Ga$_2$InN$_4$Sc (No. 156); DFT-PBEsol; volume 13.1 Å3/atom